crystal & space group & theory & ΔE$_f$ [eV atom⁻¹] & experimental value \\
\hline
K2Zn3RuF12 & R-3m & r2SCAN & -2.5 & - \\
Tl$_3$PmAc$_2$S$_6$ & C2/m, no. 12 & r2SCAN+rVV10 & -1.7 & - \\
Eu$_4$Mg$_4$Fe$_3$H$_{22}$ & P$\bar{4}$3m, no. 215 & r2SCAN & -0.5 & - \\
Pd$_6$AgBi & P4/mmm, no. 123 & r2SCAN & -0.2 & - \\
LiVHP$_3$O$_{10}$ & P2/c, no. 13 & r2SCAN+U & -2.4 & - \\
Ti$_6$NiSb$_2$ & P$\bar{6}$2m, no. 189 & r2SCAN & -0.5 & - \\
KPbPu2Cl8 & Pmmm & r2SCAN+rVV10 & -2.2 & - \\
Cs$_2$Co$_3$RhF$_{12}$ & C2/m, no. 12 & r2SCAN+U & -2.4 & - \\
Ce$_2$SF$_4$ & R$\bar{3}$m, no. 166 & r2SCAN+U & -4.0 & - \\
Ta$_2$Co$_{21}$B$_6$ & Fm$\bar{3}$m, no. 225 & r2SCAN & -0.2 & - \\
NpCCl & C2/m, no. 12 & r2SCAN+rVV10 & -1.3 & - \\
MgPd2 & I4/mmm & r2SCAN & -0.5 & - \\
Cu2CoSeO6 & P-1 & r2SCAN+U & -0.8 & - \\
KEu(SO$_4$)$_2$ & P$\bar{3}$m1, no. 164 & r2SCAN & -2.1 & - \\
La$_3$NiAl$_2$O$_9$ & P$\bar{3}$m1, no. 164 & r2SCAN+U & -3.3 & - \\
Sb$_2$Se$_3$ & P2$_1$/c, no. 14 & r2SCAN+rVV10 & -0.3 & Sb2Se3 (phase not stated): formation enthalpy -133 kJ/mol (298.15 K, derived from enthalpy of mixing at 935 K, liquid mixing calorimetry) \\
Sc6IrGa5 & Cmmm & r2SCAN & -0.7 & - \\
MgMnRu$_2$ & P4/mmm, no. 123 & r2SCAN & 0.0 & - \\
Ni$_2$RhSb & I$\bar{4}$m2, no. 119 & r2SCAN & -0.2 & - \\
LaCoIn & Pnma, no. 62 & r2SCAN & -0.2 & - \\
NaPb$_2$LaS$_4$ & I4/mmm, no. 139 & r2SCAN+rVV10 & -1.4 & - \\
Mn(SCN)$_2$·4H$_2$O & P2$_1$/c, no. 14 & r2SCAN+rVV10 & -0.7 & - \\
CsTl$_2$AgI$_4$ & Cmcm, no. 63 & r2SCAN+rVV10 & -0.9 & - \\
CuZn$_2$GaSe$_4$ & R3m, no. 160 & r2SCAN & -0.6 & - \\